Computed values

NaHNb$_2$O$_6$ [R3, rhombohedral] by SevenNet-l3i5 (machine-learned potential) => heat of formation -2.04 eV per atom
NiCoSe$_2$ [P$\bar{3}$m1, trigonal] by MACE-MPA-0 (machine-learned potential) => heat of formation -0.19 eV per atom
HfAl$_2$BaO$_6$ [P4/mmm, tetragonal] by GGA-PBE => heat of formation -2.78 eV per atom
MgZnSn2O6 [Cm] by revPBE (remark: doubtful: it includes the strain energy of another functional's geometry) => heat of formation -1.59 eV per atom
CdPbTe2 [P3m1] by PET-OMat-S (machine-learned potential) => heat of formation -0.35 eV per atom
BaCaMnF6 [Aea2] by PBE+U => heat of formation -3.76 eV per atom
Mo$_2$S$_2$SeTe [P3m1, trigonal] by LDA (remark: doubtful: it includes the strain energy of another functional's geometry) => heat of formation -0.75 eV per atom
WTeO$_6$ [P4mm, tetragonal] by GGA-PBE (remark: doubtful) => heat of formation -1.39 eV per atom
SnCuO$_2$ [P4mm, tetragonal] by PBE+D3(BJ) => heat of formation -0.79 eV per atom
GeTi$_3$O$_8$ [Pmmm, orthorhombic] by r²SCAN => heat of formation -2.98 eV per atom
ReRu [R-3m] by RPBE (remark: doubtful: it includes the strain energy of another functional's geometry) => heat of formation 0.08 eV per atom
BaSrHf2O6 [Imm2] by GGA-PBE => heat of formation -3.40 eV per atom
GeTi3C3Sn [Pmmm] by LDA (remark: doubtful: it includes the strain energy of another functional's geometry) => heat of formation 0.13 eV per atom
NbTaAgLiO$_6$ [C2, monoclinic] by r²SCAN (remark: doubtful: it includes the strain energy of another functional's geometry) => heat of formation -2.44 eV per atom
Sc2MnFeO6 [R3] by RPBE (remark: doubtful: it includes the strain energy of another functional's geometry) => heat of formation -2.44 eV per atom
TiZrPb$_2$O$_6$ [P4/mmm, tetragonal] by r²SCAN (remark: doubtful: it includes the strain energy of another functional's geometry) => heat of formation -2.62 eV per atom
ScLaB$_2$Te$_6$ [R$\bar{3}$, rhombohedral] by SCAN (remark: doubtful: it includes the strain energy of another functional's geometry) => heat of formation -0.48 eV per atom
ZnCdSeTe [P3m1, trigonal] by GGA-PBE => heat of formation -0.55 eV per atom
VNb$_3$O$_8$ [Cmmm, orthorhombic] by rSCAN (remark: doubtful: it includes the strain energy of another functional's geometry) => heat of formation -2.84 eV per atom
AlGaSe$_3$ [Cm, monoclinic] by PBE+D3 (remark: doubtful: it includes the strain energy of another functional's geometry) => heat of formation -0.65 eV per atom
MoHfTe$_4$ [Pmn2$_1$, orthorhombic] by PBE+D3(BJ) => heat of formation -0.41 eV per atom
Pb4HgS4Se [Cm] by WC (remark: doubtful: it includes the strain energy of another functional's geometry) => heat of formation -0.45 eV per atom
Zr$_2$SrBaTe$_6$ [P$\bar{6}$m2, hexagonal] by GGA-PBE => heat of formation -1.10 eV per atom
TiZrHfTe$_6$ [P3m1, trigonal] by PET-OMat-S (machine-learned potential) (remark: doubtful: it includes the strain energy of another functional's geometry) => heat of formation -0.78 eV per atom